{"formula": "SiC(110) [F-43m] on a CaSe(100) [Fm-3m] substrate", "xc": "r2SCAN+rVV10", "work of separation W_sep [J m⁻²]": 0.64, "smallest cross-interface atomic separation [Å]": 2.55, "interface dipole potential step ΔV [eV]": 1.48}